crystal, case, functional, closest Sn···Sn contact within the cluster [Å], minimum distance to surface S atoms [Å], "net atomic charge summed over the cluster, Bader method [e]", sum of the Hirshfeld spin moments of the cluster atoms [μ_B], cluster adhesion energy referenced to the unrelaxed gas-phase cluster in its supported shape (positive means bound) [eV]
tin cluster (n = 4) on a monolayer MoS₂ support, lowest in energy among the flat-lying isomers, r2SCAN+rVV10, 2.82, 2.77, 0.37, 0.0, 1.00